compound & case & method & remark & energy of the heaped or upright form less the flat-lying form [eV] \\
\hline
Mo_6 on ML 1T-HfS2 & not reacted with the substrate & r2SCAN+rVV10 & this method missed its lab check; rests on an intact structure that is metastable against reacting with the surface; the program warned about an electronic state; the flat form isn't level & -1.80 \\
cluster of 4 rhodium atoms on a bare (10-10)-oriented wurtzite ZnO substrate & not reacted with the substrate & PBEsol & the same calculation in r2SCAN+rVV10 missed its lab check; its magnetic state differs between methods; the flat form isn't level & -0.28 \\
a 6-atom Ti cluster on bare α-Al2O3(0001) & unreacted with the surface & PBEsol & the same calculation in r2SCAN+rVV10 missed its lab check; the flat form isn't level & -0.23 \\
Ag_5 cluster on the clean InP(110) surface & not reacted with the substrate & rev-vdW-DF2 & the same calculation in r2SCAN+rVV10 missed its lab check; may include a change of the surface itself; rests on an intact structure that is metastable against reacting with the surface; the flat form isn't level & 0.38 \\
6-atom copper cluster adsorbed on θ-TaN(0001) whose next N sites are all filled by NH & not reacted with the substrate & RPBE & the same calculation in r2SCAN+rVV10 missed its lab check; a lower flat form between the capping groups may have been missed; an idealized termination & 0.17 \\
Mo_2 cluster on the clean AlN(10-10) surface & not reacted with the substrate & r2SCAN+rVV10 & this method missed its lab check & 1.78 \\
5-atom Rh cluster on TiN(111) terminated by a complete O layer at the positions of the next N layer & not reacted with the substrate & PBEsol & the same calculation in r2SCAN+rVV10 missed its lab check; rests on an intact structure that is metastable against reacting with the surface; the program warned about an electronic state; an idealized termination & -1.66 \\
Pd_6 cluster on the clean GaN(10-10) surface & not reacted with the substrate & PBEsol & the same calculation in r2SCAN+rVV10 missed its lab check; a larger cell may hold a lower, longer shape & 0.07 \\
4-atom Bi cluster on the Ru(0001) surface & not reacted with the substrate & PBEsol & the same calculation in r2SCAN+rVV10 missed its lab check; a larger cell may hold a lower, longer shape & 3.40 \\
a 4-atom Pt cluster on a free monolayer of MoS2, with one top S in 16 missing & unreacted with the surface & r2SCAN+rVV10 & this method missed its lab check; the flat form isn't level & -1.05 \\
Rh_3 cluster on the clean TiC(100) surface & not reacted with the substrate & r2SCAN+rVV10 & this method missed its lab check; rests on an intact structure that is metastable against reacting with the surface & 1.79 \\
Mo_2 cluster on α-cristobalite SiO2(101) with 4.9 single silanols per nm² & not reacted with the substrate & rev-vdW-DF2 & the same calculation in r2SCAN+rVV10 missed its lab check; may include a change of the surface itself; rests on an intact structure that is metastable against reacting with the surface & -0.17 \\
cluster of 5 Au atoms on the clean β-Si3N4(0001) surface & not reacted with the substrate & rev-vdW-DF2 & the same calculation in r2SCAN+rVV10 missed its lab check; the surface is metastable, as it has a lower form; the flat form isn't level & -0.08 \\
6-atom Sn cluster on the Ti(0001) surface & not reacted with the substrate & r2SCAN+rVV10 & this method missed its lab check; the slab's magnetism may be an artefact & 0.54 \\
3-atom Cu cluster on the Pt(111) surface & not reacted with the substrate & RPBE & the same calculation in r2SCAN+rVV10 missed its lab check & 1.06 \\
4-atom Sb cluster on the Mo(110) surface & not reacted with the substrate & PBEsol & the same calculation in r2SCAN+rVV10 missed its lab check; a much lower form may have been missed & 4.54 \\